PBEsol predicts that the (100) surface of Sr2HfZrO6 (I4/m) (5.7 Å film) has an ionization potential of 5.30 eV. HSE06 gives the (010) face of monoclinic Hg3S2Se (Cm, #8) (12.6-Å-thick slab) an ionization potential of 5.89 eV. LDA gives a two-dimensional crystal of rhombohedral BiSbSeTe2 (R3m, #160) (1-layer slab) (remark: doubtful) an ionization potential of 5.34 eV. PBE gives a sheet of Bi3SbS2Te4 (remark: doubtful) an ionization potential of 5.03 eV. vdW-DF-cx gives the (100) face of tetragonal CuBiSeO (P4/nmm, #129) (3.9-Å-thick slab) an ionization potential of 3.86 eV. r2SCAN predicts that the (001) face of alpha-cristobalite-like CO2 (5.6-Å-thick slab) has an ionization potential of 9.50 eV. PBE0@PBE predicts that the (110) surface of zinc-blende SiGe (F-43m) (3.9 Å film, hydrogen-capped) has an ionization potential of 5.72 eV. PBE+D3(BJ) gives a two-dimensional crystal of monoclinic Sb6STe8 (C2/m, #12) (2L) an ionization potential of 4.75 eV. PBEsol gives the (010) surface of Ga3NPAs (Cm) (7.3 Å film) an ionization potential of 5.37 eV. r2SCAN+D3(BJ) predicts that the (010) face of monoclinic GeSn2N4 (P21/m, #11) (8.3-Å-thick slab) has an ionization potential of 5.89 eV. HSE06@PBE gives the (001) face of monoclinic ordered Ge0.875Si0.125 (C2/m, #12) (H-passivated thin film, t = 8.0 Å) an ionization potential of 4.83 eV. HSE06@PBE gives the (100) face of θ-Al2O3 (11.6-Å-thick slab) an ionization potential of 8.31 eV. PBE0@PBE predicts that the (11-20) surface of B3PAsSb (P3m1) (6.8 Å film) has an ionization potential of 5.70 eV. PBE predicts that the (11-20) face of trigonal Al2GaAsSb2 (P3m1, #156) (4.3-Å-thick slab) has an ionization potential of 5.16 eV. PBEsol gives the (110) face of tetragonal Sn4PbSe5 (I4/mmm, #139) (9.0-Å-thick slab) an ionization potential of 4.07 eV. HSE06@PBE gives the (0001) face of α-quartz SiO2 (P3221, #154) (12.7-Å-thick slab) an ionization potential of 9.73 eV. Experiment gives SiO2 (amorphous) an ionisation energy of 9.4 eV. HSE06@PBE gives a two-dimensional crystal of orthorhombic ordered SnS0.5Se0.5 (Amm2, #38) (2L) (remark: doubtful) an ionization potential of 4.54 eV. LDA gives the (11-20) face of trigonal ordered Ga0.5Al0.5N (P3m1, #156) (7.9-Å-thick slab) an ionization potential of 6.00 eV. r2SCAN predicts that the (11-20) surface of Ga2AsSb (P3m1) (6.2 Å film) has an ionization potential of 5.24 eV. r2SCAN gives the (001) face of rutile SnO2 (8.0-Å-thick slab) an ionization potential of 6.69 eV. As measured, SnO2 (P42/mnm) has an ionisation energy of 7.9 eV. HSE06@PBE gives the (11-20) face of trigonal ordered CdSe0.5Te0.5 (P3m1, #156) (9.1-Å-thick slab) an ionization potential of 6.06 eV. PBEsol gives the (010) face of monoclinic Ge2BiSbTe5 (Cm, #8) (6.1-Å-thick slab) an ionization potential of 4.48 eV. PBE gives a two-dimensional crystal of ordered PbSnI1.5Br2.5 (remark: doubtful: the cells may differ in a second way, such as a distortion that only some of them made, so their differences needn't come from the stated change) an ionization potential of 6.37 eV. r2SCAN predicts that the (010) face of orthorhombic Bi2Se3 (Pnma, #62) (8.2-Å-thick slab) has an ionization potential of 5.71 eV. LDA predicts that a two-dimensional crystal of 6R-PbI2 (3L) has an ionization potential of 6.17 eV. LDA gives the (110) face of tetragonal ordered Sc0.75In0.25N (P4/mmm, #123) (4.6-Å-thick slab) an ionization potential of 4.04 eV. HSEsol predicts that the (110) face of NaCl-type NaI (11.3-Å-thick slab) has an ionization potential of 6.29 eV. Measurements on NaI (Fm-3m) find an ionisation energy of 7.3 eV (photoemission threshold). LDA predicts that the (111) surface of PbF2 (Fm-3m) (10.4 Å film) has an ionization potential of 7.13 eV. LDA predicts that a sheet of AlCl3 (C2/m) (3 layers) has an ionization potential of 7.61 eV. LDA gives the (100) face of tetragonal Al2InAs3 (I-4m2, #119) (6.1-Å-thick slab) an ionization potential of 5.31 eV. PBEsol+D3 gives the (11-20) face of trigonal ordered Mg0.5Zn0.5O (P3m1, #156) (9.9-Å-thick slab) an ionization potential of 5.52 eV. LDA predicts that the (010) face of monoclinic ordered GeS0.2Te0.8 (Cm, #8) (4.1-Å-thick slab) has an ionization potential of 4.72 eV.